Calculated properties

Compound & Space group & Case & Method & Remark & Conduction-band effective mass [mₑ] & observed \\
\hline
UO3 & P6/mmm & - & PBEsol & doubtful & 1.76 & - \\
CI3F & Pnma & at 4.5 GPa & r2SCAN+rVV10 & doubtful & 1.19 & - \\
calcium barium titanium oxide CaBaTi$_{2}$O$_{6}$ & P4mm & - & optB88-vdW & doubtful & 0.61 & - \\
CsNa2Sb & R-3m & - & HSE06 & - & 0.14 & - \\
AlAsIn$_{3}$P$_{3}$ & P3m1 & -2.25% equibiaxial strain in (0001), other strain components zero & TASK & - & 0.35 & - \\
strontium magnesium bismuth oxide SrMgBi$_{4}$O$_{8}$ & Cm & - & rev-vdW-DF2 & - & 0.59 & - \\
keatite (O$_{2}$Si) & - & uniaxial [110] strain of -3% & PBEsol & - & 0.54 & O2Si (amorphous): electron mass 0.5 m_e (film, tunnelling effective mass, thermally grown thin oxide, Fowler-Nordheim tunnelling) \\
CuV2O6 & P-1 & -1% uniaxial strain along [001] & HISS & doubtful & 2.32 & - \\